Relaxed structures from a DFT study of Ba on Zr's site in HfZrO4 (P-1)

They can include metastable forms and reference structures, such as a clean host or a free molecule. Learned potentials proposed many of the starting structures, and made any amorphous part.

A periodic cell (BaHf24O96Zr23), relaxed in r2SCAN with forces of up to 0.10 eV/Å left:
144
Lattice="4.2063 -10.4216 -5.2528 -4.2767 -10.3946 5.2606 -6.9153 -0.0147 -10.4522" pbc="T T T"
Zr -3.549 -10.641 -14.141
O -2.552 -9.027 -13.071
O -4.35 -11.31 -12.253
O -4.264 -6.128 -12.238
Ba -0.448 -10.532 -11.873
Hf -3.058 -7.702 -11.558
Hf -3.216 -12.836 -11.54
O -4.919 -13.897 -11.259
O -4.846 -8.681 -11.268
O -6.75 -11.692 -10.572
O -6.665 -1.288 -10.566
O -6.729 -16.91 -10.545
O -6.695 -6.493 -10.55
O -1.766 -11.891 -10.388
O -2.078 -9.096 -10.25
O -3.911 -17.382 -9.652
O -4.037 -12.108 -9.651
O -3.884 -6.955 -9.621
Hf -5.666 -18.449 -9.369
Hf -5.663 -13.234 -9.36
Hf -5.601 -8.014 -9.384
Hf -0.45 -7.992 -9.396
Hf -5.605 -2.847 -9.367
Zr -2.718 -10.633 -8.951
Zr -7.843 -15.878 -8.901
Zr -2.756 -15.862 -8.944
Zr -7.833 -10.617 -8.925
Zr -7.837 -5.417 -8.918
Zr -2.713 -5.448 -8.944
O -4.477 -14.75 -8.665
O 0.687 -9.566 -8.732
O -4.457 -9.541 -8.674
O -4.438 -4.359 -8.661
O -6.285 -11.77 -7.96
O -1.093 -6.545 -7.957
O -6.347 -1.516 -7.974
O -6.217 -16.964 -7.93
O -1.111 -11.766 -7.916
O -6.239 -6.569 -7.944
O -6.763 -9.042 -7.753
O -6.773 -14.266 -7.705
O -1.626 -14.241 -7.728
O -1.583 -9.055 -7.695
O -6.754 -3.929 -7.689
O 1.697 -11.321 -7.086
O -3.372 -16.367 -6.982
O -3.426 -11.282 -7.022
O -8.536 -11.243 -6.959
O -8.543 -6.038 -6.994
O -3.37 -6.021 -6.973
Zr -5.134 -10.171 -6.8
Zr -0.029 -10.194 -6.763
Zr -5.188 -15.416 -6.745
Zr -5.184 -5.024 -6.74
Hf -2.266 -17.944 -6.306
Hf -7.404 -12.811 -6.316
Hf -2.252 -12.783 -6.303
Hf -7.408 -7.575 -6.338
Hf -2.215 -7.598 -6.31
O 1.175 -8.679 -6.067
O -9.155 -8.582 -6.121
O -4.05 -3.37 -6.075
O -4.009 -18.754 -6.028
O -9.121 -13.864 -6.027
O -3.983 -13.865 -6.029
O -3.931 -8.662 -6.036
Hf -2.185 -2.724 -6.04
O -5.831 -11.679 -5.403
O -5.847 -16.86 -5.302
O -0.71 -11.679 -5.325
O -5.8 -6.506 -5.339
O -0.642 -6.511 -5.332
O -6.239 -9.078 -5.217
O -6.306 -14.333 -5.096
O -1.167 -14.314 -5.121
O -1.145 -9.138 -5.101
O -6.286 -4 -5.086
O -1.068 -4.032 -5.046
O 2.114 -12.136 -4.454
O -3.097 -1.65 -4.517
O -8.131 -12.172 -4.364
O -3.058 -12.126 -4.396
O -2.968 -6.959 -4.389
O 2.153 -6.98 -4.43
O -2.94 -17.343 -4.324
Hf -4.703 -13.303 -4.181
Hf 0.415 -13.2 -4.148
Hf -4.702 -7.983 -4.137
Hf 0.437 -8.049 -4.145
Hf -4.798 -2.826 -4.073
Zr -6.964 -10.511 -3.982
Zr -1.772 -15.823 -3.705
Zr -1.828 -10.613 -3.685
O -8.646 -9.563 -3.725
Zr -1.775 -5.488 -3.638
O -3.486 -4.303 -3.45
O -3.543 -14.762 -3.436
O 1.548 -14.742 -3.449
O 1.572 -9.568 -3.448
O -3.555 -9.503 -3.39
O -5.265 -11.593 -2.843
O -0.224 -16.982 -2.712
O -0.263 -11.762 -2.726
O -0.193 -6.592 -2.7
O -5.316 -6.518 -2.728
O -0.773 -19.469 -2.522
O -0.739 -14.243 -2.49
O -0.735 -9.057 -2.489
O -5.898 -9.008 -2.528
O -0.672 -3.859 -2.477
O -5.803 -14.189 -2.45
O -6.565 -11.544 -2.126
O -2.5 -16.459 -1.752
O -2.57 -11.268 -1.751
O -2.508 -6.076 -1.752
Zr -4.216 -15.436 -1.504
Zr 0.823 -15.393 -1.509
Zr 0.87 -10.188 -1.522
Zr -4.274 -10.124 -1.466
Zr -4.242 -4.956 -1.507
Zr 0.926 -5.012 -1.509
Hf -1.37 -18.021 -1.071
Hf -1.38 -12.793 -1.076
Hf -1.331 -7.604 -1.057
Hf -1.319 -2.382 -1.067
O -3.105 -13.858 -0.778
O -3.08 -8.639 -0.792
O -3.05 -3.451 -0.799
O -4.858 -6.444 -0.08
O -4.926 -11.753 -0.05
O -0.305 -19.546 0.074
O -0.317 -14.346 0.121
O -5.403 -9.129 0.118
O -0.262 -9.123 0.104
O -0.244 -3.926 0.125
O -2.088 -12.174 0.87
O -2.084 -6.969 0.852
Hf -3.819 -8.006 1.12
Hf -3.774 -13.216 1.162
Zr -6.044 -10.62 1.557
O -2.657 -14.773 1.827
O -2.687 -9.568 1.774
O -4.462 -11.759 2.544
Zr -3.374 -10.169 3.736

A periodic cell (BaHf24O96Zr23, charge +2), relaxed in r2SCAN with forces of up to 0.13 eV/Å left:
144
Lattice="4.2063 -10.4216 -5.2528 -4.2767 -10.3946 5.2606 -6.9153 -0.0147 -10.4522" pbc="T T T"
Zr -3.63 -10.782 -14.18
O -4.379 -11.359 -12.274
O -4.315 -6.042 -12.257
O -2.315 -9.277 -11.903
Hf -3.196 -12.847 -11.547
Hf -3.217 -7.489 -11.451
O -4.896 -13.923 -11.26
O -4.908 -8.627 -11.258
O -6.711 -16.899 -10.564
O -6.737 -11.709 -10.582
O -6.7 -6.489 -10.556
O -6.698 -1.306 -10.588
O -1.751 -11.896 -10.384
O -2.156 -9.167 -10.409
O -7.161 -19.546 -10.166
O -4.038 -12.161 -9.659
O -3.904 -6.919 -9.586
Hf -5.53 -18.37 -9.47
Hf -5.677 -13.276 -9.371
Hf -5.633 -8.037 -9.37
Hf -0.372 -7.978 -9.419
Hf -5.594 -2.852 -9.375
Zr -7.863 -15.879 -8.927
Zr -2.696 -15.851 -8.949
Zr -2.764 -10.746 -8.922
Zr -7.835 -10.647 -8.936
Zr -7.836 -5.419 -8.936
Zr -2.665 -5.413 -8.902
O -4.479 -14.803 -8.674
O -4.449 -9.559 -8.689
O 0.706 -9.58 -8.733
O -4.396 -4.328 -8.647
O -6.294 -11.812 -7.968
O -6.221 -6.569 -7.955
O -1.068 -6.562 -7.957
O -6.333 -1.489 -7.983
O -6.335 -17.168 -7.937
O -1.116 -11.799 -7.909
O -6.749 -9.059 -7.766
O -1.619 -9.073 -7.832
O -6.759 -14.325 -7.706
O -1.616 -14.275 -7.733
O -6.735 -3.923 -7.704
O 1.689 -11.337 -7.091
O -3.389 -16.44 -7.017
O -3.455 -11.355 -7.043
O -8.535 -11.26 -6.967
O -8.53 -6.05 -7.024
O -3.353 -6.035 -6.975
Zr -5.153 -15.426 -6.752
Zr -5.145 -10.195 -6.802
Zr -0.027 -10.208 -6.801
Zr -5.157 -5.013 -6.749
Ba -4.44 -0.278 -6.554
Hf -7.347 -7.557 -6.388
Hf -2.244 -17.982 -6.318
Hf -7.397 -12.835 -6.316
Hf -2.233 -12.817 -6.299
Hf -2.21 -7.627 -6.35
O -3.923 -8.705 -6.054
O -9.114 -8.586 -6.139
O -4.021 -3.369 -6.068
O -3.987 -18.82 -6.004
O -9.13 -13.868 -6.026
O -3.965 -13.919 -6.029
O 1.204 -8.729 -6.05
Hf -2.143 -2.754 -6.039
O -5.849 -11.677 -5.406
O -5.754 -6.509 -5.357
O -5.851 -16.86 -5.288
O -0.699 -11.697 -5.34
O -0.635 -6.552 -5.35
O -1.144 -9.162 -5.162
O -6.25 -9.076 -5.221
O -6.294 -14.328 -5.091
O -1.166 -14.337 -5.13
O -1.044 -4.069 -5.053
O -6.261 -3.999 -5.095
O 2.089 -12.151 -4.484
O -8.058 -6.924 -4.47
O -3.05 -1.69 -4.49
O -8.161 -12.135 -4.385
O -3.043 -12.146 -4.423
O -2.96 -6.991 -4.426
O 2.139 -6.973 -4.437
O -2.931 -17.354 -4.33
Hf -4.678 -13.326 -4.178
Hf 0.38 -13.23 -4.157
Hf 0.44 -8.068 -4.16
Hf -4.686 -8.009 -4.153
Hf -4.766 -2.848 -4.07
Zr -6.988 -10.501 -3.989
Zr -1.745 -15.84 -3.705
Zr -1.822 -10.626 -3.707
Zr -1.776 -5.528 -3.666
O -8.704 -9.538 -3.619
O 1.55 -14.746 -3.472
O -3.487 -4.345 -3.464
O -3.519 -14.787 -3.437
O -3.539 -9.509 -3.395
O 1.653 -9.521 -3.399
O -5.193 -11.615 -2.882
O -0.208 -17.003 -2.72
O -0.251 -11.768 -2.745
O -5.305 -6.556 -2.734
O -0.189 -6.606 -2.718
O -0.733 -14.257 -2.507
O -5.776 -14.227 -2.451
O -5.909 -9.054 -2.525
O -0.717 -9.078 -2.523
O -0.695 -3.866 -2.5
O -0.748 -19.501 -2.45
O -6.502 -11.643 -2.215
O -2.472 -16.499 -1.754
O -2.552 -11.279 -1.775
O -2.498 -6.1 -1.77
Zr -4.186 -15.469 -1.499
Zr 0.843 -15.398 -1.529
Zr 0.868 -10.193 -1.522
Zr -4.248 -10.143 -1.472
Zr -4.219 -4.992 -1.511
Zr 0.861 -4.982 -1.521
Hf -1.372 -12.8 -1.093
Hf -1.321 -7.619 -1.071
Hf -1.327 -2.41 -1.113
Hf -1.353 -18.042 -1.044
O -3.096 -13.868 -0.797
O -3.066 -8.654 -0.794
O -3.058 -3.466 -0.813
O -4.92 -11.765 -0.071
O -4.857 -6.466 -0.087
O -0.318 -14.358 0.108
O -5.384 -9.145 0.136
O -0.28 -9.14 0.104
O -0.254 -3.918 0.114
O -2.085 -12.181 0.844
O -2.072 -6.984 0.841
Hf -3.763 -13.226 1.142
Hf -3.79 -8.024 1.127
Zr -6.009 -10.635 1.567
O -2.666 -14.769 1.807
O -2.687 -9.594 1.783
O -4.45 -11.774 2.538
Zr -3.348 -10.191 3.761

A periodic cell (BaHf24O96Zr23, charge +4), relaxed in r2SCAN:
144
Lattice="4.2063 -10.4216 -5.2528 -4.2767 -10.3946 5.2606 -6.9153 -0.0147 -10.4522" pbc="T T T"
Zr -3.58 -10.617 -14.163
O -2.494 -8.954 -13.077
O -4.38 -11.331 -12.306
O -4.314 -6.098 -12.27
Ba -0.516 -10.226 -11.919
Hf -3.189 -12.788 -11.566
Hf -3.122 -7.624 -11.547
O -4.829 -13.983 -11.207
O -4.814 -8.712 -11.245
O -6.72 -16.934 -10.558
O -6.727 -11.714 -10.569
O -6.699 -6.504 -10.555
O -6.693 -1.328 -10.565
O -1.697 -11.81 -10.493
O -1.989 -8.994 -10.252
O -3.938 -17.29 -9.706
O -4.002 -12.074 -9.708
O -3.91 -6.911 -9.682
Hf -5.609 -13.228 -9.386
Hf -5.589 -8.023 -9.376
Hf -5.725 -18.264 -9.295
Hf -0.541 -7.916 -9.254
Hf -5.733 -2.89 -9.312
Zr -2.723 -15.804 -9
Zr -2.684 -10.651 -8.976
Zr -7.923 -15.831 -8.943
Zr -7.81 -10.623 -8.894
Zr -7.838 -5.477 -8.913
Zr -2.74 -5.422 -8.944
O 0.663 -9.511 -8.824
O -4.411 -14.706 -8.571
O -4.383 -9.498 -8.647
O -4.435 -4.318 -8.646
O -6.263 -11.758 -7.956
O -1.101 -11.799 -7.967
O -6.344 -1.438 -7.987
O -6.302 -16.841 -7.935
O -6.23 -6.568 -7.932
O -1.105 -6.551 -7.917
O -1.639 -14.332 -7.728
O -6.789 -14.222 -7.726
O -6.7 -9.053 -7.689
O -1.567 -9.058 -7.683
O -6.751 -3.912 -7.695
O 1.628 -11.405 -7.213
O -4.044 -18.122 -7.054
O -3.429 -11.355 -7.089
O -8.623 -6.271 -7.051
O -3.419 -6.121 -7.063
O -3.62 -16.702 -7.036
O -8.568 -11.338 -6.946
Zr -5.073 -10.17 -6.804
Zr -0.035 -10.22 -6.769
Zr -5.116 -4.984 -6.752
Zr -5.29 -15.33 -6.708
Hf -7.376 -12.845 -6.362
Hf -2.236 -12.823 -6.33
Hf -7.267 -7.554 -6.299
Hf -2.195 -7.576 -6.306
O 1.196 -8.75 -6.058
O -3.921 -13.992 -5.987
O -3.874 -8.689 -6.015
O -3.871 -3.542 -6.002
O -9.093 -13.838 -5.927
O -8.801 -9.009 -5.649
O -5.811 -11.697 -5.369
O -0.697 -11.69 -5.359
O -5.833 -16.828 -5.285
O -5.779 -6.483 -5.339
O -0.636 -6.467 -5.327
O -6.319 -14.275 -5.103
O -1.144 -14.332 -5.113
O -6.146 -9.085 -5.113
O -1.141 -9.123 -5.094
O -6.231 -3.954 -5.102
O -1.13 -3.9 -5.139
O -3.133 -1.493 -4.823
O -3.038 -17.421 -4.558
O -3.035 -12.116 -4.472
O 2.078 -12.074 -4.51
O -2.984 -6.861 -4.463
O 2.124 -6.931 -4.495
O -8.667 -9.551 -4.269
Hf -4.599 -7.963 -4.176
Hf -4.696 -2.792 -4.182
Hf -4.653 -13.291 -4.13
Hf 0.423 -13.226 -4.132
O -8.13 -12.178 -4.147
Hf 0.425 -8.034 -4.137
Zr -6.654 -10.605 -3.86
Zr -1.796 -15.868 -3.729
Zr -1.805 -10.638 -3.72
Zr -1.751 -5.403 -3.678
O -3.49 -14.749 -3.402
O 1.612 -14.707 -3.38
O -3.599 -9.51 -3.375
O 1.606 -9.493 -3.413
O -3.448 -4.212 -3.377
O -0.248 -17.003 -2.731
O -7.845 -12.048 -2.7
O -5.31 -11.796 -2.712
O -0.249 -11.772 -2.743
O -5.396 -6.628 -2.705
O -0.195 -6.554 -2.715
O -5.793 -14.322 -2.508
O -0.73 -14.292 -2.494
O -0.733 -9.062 -2.491
O -0.684 -3.84 -2.497
O -6.025 -9.263 -2.358
O -2.573 -16.577 -1.865
O -2.556 -6.145 -1.85
O -2.549 -11.344 -1.831
Zr -4.206 -15.412 -1.484
Zr 0.851 -15.403 -1.521
Zr -4.208 -10.245 -1.47
Zr 0.863 -10.182 -1.517
Zr 0.904 -4.978 -1.493
Zr -4.201 -4.936 -1.511
Hf -1.387 -18.052 -1.102
Hf -6.402 -12.948 -1.094
Hf -1.339 -12.803 -1.083
Hf -6.268 -7.617 -1.053
Hf -1.339 -7.596 -1.083
Hf -1.357 -2.385 -1.086
O -3.048 -13.902 -0.744
O -3.026 -8.753 -0.713
O -3.011 -3.509 -0.739
O -4.941 -11.708 -0.082
O -4.856 -6.455 -0.096
O -0.211 -19.513 0.044
O -0.28 -14.342 0.116
O -5.375 -9.107 0.127
O -0.245 -9.129 0.137
O -0.273 -3.946 0.125
O -2.151 -12.052 0.81
O -2.133 -6.899 0.763
Hf -3.807 -13.189 1.123
Hf -3.767 -8.03 1.15
Zr -6.099 -10.617 1.504
O -2.653 -14.672 1.867
O -2.531 -9.371 2.043
O -4.465 -11.728 2.528
O -4.979 -9.094 2.724
Zr -3.432 -10.271 3.735

A periodic cell (BaHf24O96Zr23, charge -1, atomic moments summing to 0.9 μB), relaxed in r2SCAN:
144
Lattice="4.2063 -10.4216 -5.2528 -4.2767 -10.3946 5.2606 -6.9153 -0.0147 -10.4522" pbc="T T T"
Zr -3.571 -10.648 -14.154
O -2.575 -9.021 -13.074
O -4.35 -11.305 -12.244
O -4.278 -6.131 -12.248
Ba -0.617 -10.465 -11.877
Hf -3.074 -7.682 -11.555
Hf -3.227 -12.849 -11.534
O -4.923 -13.906 -11.256
O -4.853 -8.682 -11.267
O -6.753 -11.698 -10.568
O -6.709 -6.501 -10.555
O -6.671 -1.295 -10.573
O -6.728 -16.917 -10.545
O -1.789 -11.917 -10.358
O -2.114 -9.072 -10.221
O -3.915 -17.373 -9.65
O -4.061 -12.102 -9.65
O -3.904 -6.936 -9.639
Hf -5.645 -18.476 -9.362
Hf -5.673 -13.238 -9.352
Hf -5.607 -8.019 -9.381
Hf -0.451 -7.99 -9.388
Hf -5.609 -2.857 -9.369
Zr -7.843 -15.881 -8.903
Zr -2.749 -15.86 -8.942
Zr -7.845 -10.63 -8.922
Zr -2.733 -10.639 -8.933
Zr -7.839 -5.435 -8.916
Zr -2.709 -5.442 -8.947
O -4.478 -14.749 -8.665
O 0.675 -9.575 -8.733
O -4.466 -9.535 -8.657
O -4.439 -4.357 -8.653
O -6.295 -11.774 -7.952
O -1.098 -6.542 -7.958
O -6.388 -1.54 -7.992
O -6.218 -16.967 -7.926
O -1.107 -11.761 -7.91
O -6.243 -6.583 -7.942
O -6.779 -14.269 -7.702
O -1.623 -14.238 -7.732
O -6.771 -9.056 -7.733
O -1.586 -9.054 -7.687
O -6.758 -3.946 -7.684
O 1.709 -11.299 -7.063
O -3.371 -16.367 -6.978
O -8.56 -11.267 -6.971
O -3.432 -11.284 -7.017
O -8.548 -6.061 -6.994
O -3.385 -6.048 -6.993
Zr -5.151 -10.171 -6.773
Zr -0.026 -10.194 -6.757
Zr -5.181 -15.406 -6.74
Zr -5.177 -5.02 -6.733
Hf -2.26 -17.95 -6.303
Hf -7.412 -12.811 -6.305
Hf -2.241 -12.784 -6.308
Hf -7.4 -7.593 -6.317
Hf -2.22 -7.598 -6.311
O 1.171 -8.668 -6.071
O -9.151 -8.6 -6.103
O -4.03 -3.388 -6.059
Hf -2.196 -2.6 -6.148
O -4.006 -18.74 -6.012
O -9.125 -13.882 -6.023
O -3.977 -13.855 -6.043
O -3.931 -8.668 -6.035
O -5.836 -11.692 -5.4
O -5.852 -16.856 -5.3
O -0.658 -16.871 -5.331
O -0.683 -11.678 -5.329
O -5.8 -6.514 -5.339
O -0.645 -6.499 -5.339
O -6.231 -9.106 -5.174
O -6.301 -14.333 -5.097
O -1.163 -14.321 -5.122
O -1.139 -9.133 -5.098
O -6.286 -4.011 -5.09
O -1.096 -3.991 -5.075
O 2.113 -12.149 -4.45
O -8.134 -12.186 -4.36
O -2.995 -12.151 -4.416
O 2.154 -6.984 -4.428
O -2.969 -6.945 -4.406
O -3.06 -1.707 -4.45
O -2.942 -17.343 -4.307
Hf -4.695 -13.275 -4.173
Hf 0.41 -13.208 -4.148
Hf -4.699 -7.989 -4.132
Hf 0.433 -8.043 -4.143
Hf -4.773 -2.829 -4.076
Zr -6.904 -10.587 -3.871
Zr -1.783 -15.821 -3.696
Zr -1.821 -10.616 -3.682
O -8.595 -9.552 -3.693
Zr -1.781 -5.464 -3.666
O 1.561 -9.573 -3.453
O -3.545 -14.753 -3.426
O 1.549 -14.751 -3.447
O -3.516 -9.487 -3.406
O -3.502 -4.328 -3.439
O -5.077 -11.629 -2.927
O -0.231 -16.986 -2.713
O -0.245 -11.769 -2.723
O -0.203 -6.586 -2.714
O -5.316 -6.5 -2.73
O -0.777 -19.47 -2.524
O -5.828 -14.195 -2.468
O -0.737 -14.247 -2.488
O -0.725 -9.056 -2.485
O -5.84 -8.965 -2.532
O -0.68 -3.859 -2.481
O -6.872 -11.325 -1.907
O -2.543 -11.256 -1.753
O -2.509 -6.076 -1.762
O -2.507 -16.449 -1.739
Zr -4.238 -15.415 -1.501
Zr 0.822 -15.408 -1.509
Zr -4.323 -10.173 -1.504
Zr 0.865 -10.19 -1.516
Zr -4.243 -4.966 -1.509
Zr 0.907 -5.018 -1.517
Hf -1.373 -18.017 -1.074
Hf -1.384 -12.788 -1.079
Hf -1.36 -7.614 -1.065
Hf -1.324 -2.383 -1.074
O -3.107 -13.853 -0.786
O -3.095 -8.662 -0.797
O -3.051 -3.451 -0.803
O -4.91 -11.737 -0.051
O -0.305 -19.554 0.075
O -0.318 -14.352 0.123
O -5.417 -9.133 0.116
O -0.267 -9.128 0.115
O -0.25 -3.935 0.124
O -2.098 -6.974 0.845
O -2.099 -12.178 0.863
Hf -3.8 -13.221 1.149
Hf -3.829 -8.024 1.104
Zr -6.056 -10.626 1.548
O -2.666 -14.775 1.818
O -2.686 -9.565 1.784
O -4.472 -11.763 2.538
Zr -3.384 -10.173 3.733

A periodic cell (BaHf24O96Zr23, charge +1, atomic moments summing to 0.9 μB), relaxed in r2SCAN:
144
Lattice="4.2063 -10.4216 -5.2528 -4.2767 -10.3946 5.2606 -6.9153 -0.0147 -10.4522" pbc="T T T"
Zr -3.561 -10.622 -14.134
O -2.526 -8.996 -13.053
O -4.353 -11.312 -12.261
O -4.303 -6.131 -12.25
Ba -0.536 -10.457 -11.741
Hf -3.087 -7.649 -11.56
Hf -3.231 -12.833 -11.536
O -4.907 -13.937 -11.238
O -4.815 -8.7 -11.228
O -6.731 -16.924 -10.557
O -6.754 -11.695 -10.57
O -6.707 -6.491 -10.545
O -6.669 -1.273 -10.548
O -1.797 -11.908 -10.345
O -2.008 -9.032 -10.213
O -3.982 -17.224 -9.755
O -4.081 -12.064 -9.668
O -3.895 -6.906 -9.639
Hf -5.678 -13.225 -9.354
Hf -5.606 -8.005 -9.368
Hf -5.648 -18.36 -9.308
Hf -5.617 -2.815 -9.34
Hf -0.578 -7.941 -9.214
Zr -2.766 -15.827 -8.954
Zr -7.876 -15.844 -8.909
Zr -2.749 -10.656 -8.914
Zr -7.847 -10.625 -8.928
Zr -7.84 -5.434 -8.923
Zr -2.745 -5.405 -8.931
O 0.633 -9.551 -8.794
O -4.46 -14.688 -8.623
O -4.424 -9.485 -8.632
O -4.415 -4.286 -8.618
O -6.291 -11.741 -7.953
O -6.274 -16.884 -7.936
O -1.114 -11.752 -7.903
O -6.236 -6.554 -7.941
O -1.146 -6.524 -7.908
O -6.319 -1.471 -7.94
O -6.785 -14.229 -7.695
O -1.614 -14.241 -7.724
O -6.756 -9.042 -7.735
O -6.762 -3.914 -7.686
O -4.064 -18.653 -7.578
O -1.594 -9.031 -7.643
O 1.694 -11.291 -7.079
O -8.603 -6.148 -7.068
O -3.391 -16.381 -6.979
O -8.587 -11.302 -7.012
O -3.442 -11.305 -7.028
O -3.408 -6.036 -6.979
Zr -5.153 -10.164 -6.787
Zr -5.189 -15.381 -6.733
Zr -0.028 -10.205 -6.741
Zr -5.192 -5.009 -6.72
Hf -7.415 -12.786 -6.31
Hf -2.237 -12.791 -6.3
Hf -7.398 -7.584 -6.308
Hf -2.241 -7.575 -6.262
O 1.181 -8.698 -6.052
Hf -2.196 -2.625 -6.113
O -9.093 -13.874 -5.958
O -3.959 -13.878 -6.024
O -3.921 -8.676 -6.018
O -4.032 -3.386 -6.034
O -9.043 -8.745 -5.906
O -5.797 -11.724 -5.402
O -5.803 -16.895 -5.304
O -0.679 -11.684 -5.328
O -5.805 -6.528 -5.335
O -0.645 -6.489 -5.323
O -6.22 -9.132 -5.163
O -1.158 -14.355 -5.117
O -6.307 -14.334 -5.081
O -1.127 -9.129 -5.082
O -6.285 -3.997 -5.087
O -1.08 -3.983 -5.048
O -3.1 -17.496 -4.599
O 2.119 -6.918 -4.479
O -3.074 -1.681 -4.454
O -2.981 -12.171 -4.407
O 2.111 -12.121 -4.447
O -8.173 -12.01 -4.354
O -2.967 -6.929 -4.388
Hf -4.663 -13.311 -4.172
Hf 0.41 -13.22 -4.137
Hf -4.667 -8.009 -4.149
Hf 0.435 -8.035 -4.131
Hf -4.77 -2.829 -4.065
Zr -1.841 -15.904 -3.768
Zr -6.74 -10.658 -3.849
Zr -1.794 -10.625 -3.678
Zr -1.76 -5.45 -3.64
O -3.558 -14.829 -3.453
O 1.566 -14.728 -3.431
O -3.479 -9.499 -3.406
O 1.595 -9.522 -3.418
O -8.346 -9.286 -3.369
O -3.492 -4.316 -3.423
O -5.052 -11.64 -2.942
O -0.271 -16.989 -2.76
O -0.225 -11.789 -2.715
O -0.197 -6.58 -2.697
O -5.332 -6.521 -2.74
O -0.776 -19.476 -2.524
O -0.77 -14.298 -2.509
O -0.71 -9.064 -2.474
O -5.754 -9.013 -2.547
O -0.68 -3.85 -2.453
O -5.796 -14.195 -2.443
O -2.593 -16.581 -1.879
O -6.848 -11.349 -1.89
O -2.529 -11.289 -1.762
O -2.521 -6.089 -1.766
Zr -4.224 -15.41 -1.477
Zr 0.818 -15.407 -1.529
Zr -4.271 -10.197 -1.487
Zr 0.875 -10.183 -1.503
Zr 0.91 -4.986 -1.486
Zr -4.221 -4.944 -1.506
Hf -6.401 -7.521 -1.217
Hf -1.378 -18.033 -1.078
Hf -1.364 -12.806 -1.087
Hf -1.346 -7.606 -1.065
Hf -1.326 -2.361 -1.059
O -3.076 -13.9 -0.77
O -3.074 -8.692 -0.777
O -3.046 -3.445 -0.791
O -4.921 -6.486 -0.137
O -4.903 -11.739 -0.04
O -0.287 -19.517 0.1
O -0.315 -14.347 0.118
O -5.453 -9.132 0.076
O -0.252 -9.112 0.122
O -0.237 -3.906 0.141
O -2.114 -12.145 0.835
O -2.13 -6.939 0.802
Hf -3.827 -8.029 1.09
Hf -3.801 -13.198 1.166
Zr -6.063 -10.609 1.547
O -2.655 -9.497 1.842
O -2.658 -14.722 1.867
O -4.475 -11.749 2.552
Zr -3.378 -10.163 3.757
